DFT results

GFN1-xTB (tight binding) gives WMo$_{2}$S$_{6}$ (P3m1) (+1% uniaxial strain along [11-20]) (remark: doubtful: it relaxed to a cell whose proportions differ from the given one's by over 8%) a m$_{h}$* (harmonic average over directions) of 0.756 m₀, a strain energy of 0.838 meV atom⁻¹ and a tension-positive uniaxial stress of 1.518 GPa.
MACE-MPA-0 (machine-learned potential) predicts that Ti$_{2}$TaWN$_{4}$ (P3m1) (+3% biaxial strain in the (0001) plane) has a volume per atom of 10.5 A^3/atom.
DFT-PBE predicts that La$_{2}$Ru$_{3}$Fe$_{3}$Si$_{4}$ (P2/m) (-1% uniaxial strain along [010]) has a volume per atom of 15.9 A^3/atom.
SCAN predicts that Ta$_{2}$Ga (P6$_{3}$/mmc) has a volume per atom of 16.4 A^3/atom.
DFT-PBEsol predicts that TaVN2 (P-6) has a DOS near E$_{F}$ (about ±0.4 eV) of 0.228 states/eV per atom.
PBE+D3(BJ) predicts that CdI2-type HfS$_{2}$ (-1% biaxial strain in the (0001) plane) has an a-axis lattice constant of 3.569 Å, a unit cell dimension c of 5.768 Å, a density of 6.331 g cm⁻³, an average nearest-neighbor distance ⟨d$_{NN}$⟩ of 2.534 Å, a shortest Hf–neighbor distance in the first coordination shell of 2.534 Å and a longest Hf bond length in the first coordination shell of 2.534 Å. In the lab, unstrained HfS2 (P-3m1) shows a = 3.635, c = 5.856 Å and a density of 6.03 g/cm³.
DFT (LDA) gives an atomically thin sheet of ordered GaTe$_{0.25}$Se$_{0.25}$S$_{0.5}$ a theoretical smallest direct gap of 1.230 eV.
DFT-PBEsol gives AgGaSeTe (P3m1) (-2.4% uniaxial strain along [0001]) a strain averaged over the two transverse directions of 0.979 %.
DFT-r2SCAN gives rock-salt GaTe (Fm-3m) (remark: doubtful: it includes the strain energy of another functional's geometry) a relative total energy (P63/mmc phase taken as zero) of 200.3 meV atom⁻¹.
PBEsol0 gives YScAl$_{2}$N$_{4}$ (C2) (remark: doubtful: it includes the strain energy of another functional's geometry) an energy per atom referenced to the Pmm2-ordered phase with 46% unlike pairs of 14.40 meV atom⁻¹.
DFT-PBEsol predicts that CaCd$_{2}$P$_{2}$ (P-3m1) (at 3 GPa) has a lowest zone-centre optic mode frequency (negative when imaginary) of 83.30 1/cm.
DFT (LDA) predicts that ordered InP$_{0.5}$As$_{0.5}$ (P-4m2) (+0.8% biaxial strain in the (110) plane) has a lowest zone-centre optic mode frequency (negative when imaginary) of 56.86 1/cm.